1. clean (111) surface of iridium, surface Ir atom (bonded to 9 Ir, and to Si of the adsorbate; 0.1 Å above the adsorbate-free surface's top heavy atom) beside reacted trisilylamine (split into H3NSi3 (on Ir) and 6 × H (on Ir)), surface concentration Γ = 0.98 nm⁻²: r²SCAN ΔSCF on r²SCAN+rVV10 geometries (remark: its lab check passed, but had no case like this; other products may be lower) EB(Ir 4f7/2) (EF = 0, calibrated to one experimental line) 60.46 eV, ΔBE(Ir 4f7/2) vs. the substrate peak -0.35 eV, Ir 4f7/2 initial-state shift vs. the substrate line -0.48 eV, Ir 4f7/2 final-state shift vs. the substrate line 0.13 eV